Calculated properties

According to harmonic transition-state theory on optB88-vdW//rev-vdW-DF2, the reaction H2* + Cl* → HCl* + H* on Al-terminated Al3Ti(110) precovered with 11.4 Cl per nm² (1.4 nm² cell) (remark: the same calculation in rev-vdW-DF2 missed its lab check on clean surfaces' barriers; the surface itself rearranges; an adsorbed state may be short-lived; the layer rearranges into a lower form than its reference; the layer has a lower arrangement that the search missed; the barrier may be far too high, as the path may not begin at the reactant's lowest pose; the layer rearranges into a higher form than its reference, and a lower one may exist; may include a further rebuilding of the surface; a lower path, on which other bonds change too, may exist; a lower path may have been missed) has a log10 k_fwd (s⁻¹ per site, unit coverages) at 200 °C of -21.0, a log10 k_fwd (s⁻¹ per site, unit coverages) at 300 °C of -15.7 and a log10 k_fwd (s⁻¹ per site, unit coverages) at 400 °C of -12.1.

According to harmonic transition-state theory on optB88-vdW//rev-vdW-DF2, the loss of one O atom from adsorbed CF3C(O)O to the Rh(100) surface, leaving CF3CO* and O* (remark: the same calculation in rev-vdW-DF2 missed its lab check on barriers) has a log10(k_f/s⁻¹) at 200 °C of 4.9, a log10(k_f/s⁻¹) at 300 °C of 6.2, a log10(k_f/s⁻¹) at 400 °C of 7.1 and a lg(k_rev/s⁻¹) at 300 °C, site-normalised, unit coverages of 4.1.

According to harmonic transition-state theory on rev-vdW-DF2, the reaction tmm* → CH2C(CH)CH2* + H* on Al/Ru-terminated RuAl(110) (tmm: trimethylenemethane) (remark: this method missed its lab check on barriers) has a log10(k_f/s⁻¹) at 200 °C of 9.1, a log10(k_f/s⁻¹) at 300 °C of 9.7, a log10(k_f/s⁻¹) at 400 °C of 10.2 and a lg(k_rev/s⁻¹) at 300 °C, site-normalised, unit coverages of 8.4.

According to harmonic transition-state theory on RPBE//rev-vdW-DF2, HCOOH* dissociation into HCO* and OH* on Mo(321) with 3.6 preadsorbed N(CH3)2 per nm² (1.11 nm² cell) (remark: only an estimate, as no saddle converged) has a log10(k_f/s⁻¹) at 200 °C of 12.0, a log10(k_f/s⁻¹) at 300 °C of 12.2, a log10(k_f/s⁻¹) at 400 °C of 12.3 and a lg(k_rev/s⁻¹) at 300 °C, site-normalised, unit coverages of -2.8.